Compound, Method, Remark, Interface spacing [Å]
vanadium(110) on top of X1 oxyorthosilicate-structured lanthanum oxyorthosilicate (−101), r2SCAN+rVV10, -, 1.49
tin(100) on top of X1 oxyorthosilicate-structured lanthanum oxyorthosilicate (−101), r2SCAN+rVV10, -, 2.24
lanthanum(111) on top of boron nitride (0001) (layered boron nitride type), r2SCAN+rVV10, -, 3.77
nickel(001) on top of rhombohedral oxyfluoride-structured yttrium oxyfluoride (0001), r2SCAN+rVV10, -, 2.09
sodium(110) on top of lithium niobate-structured lithium tantalate (10−10), r2SCAN+rVV10, -, 1.16
Rh(111) on GeO2(0001) (quartz structure), r2SCAN+rVV10, -, 2.65
chromium(110) on top of thortveitite-structured scandium disilicate (111), r2SCAN+rVV10, the interface didn't stay intact, 1.34
gold(001) on top of antifluorite-structured lithium oxide (111), r2SCAN+rVV10, -, 2.32